| Crystal | System | Functional | Remark | pre-modification mean ICOHP of the Rh-Rh back bonds that survive, at surface Rh that becomes bonded to 1 added N [eV] | avg. ICOHP (Rh–Rh back bonds, intact), after modification, surface Rh bound to 1 added N [eV] |
|---|---|---|---|---|---|
| initially bare Rh(111), after adsorbing 5.4 N per nm² | 0.75 nm² cell | r²SCAN+rVV10 | from a provisional projection; r2SCAN+rVV10's magnetism here may be an artefact | -1.27 | -1.07 |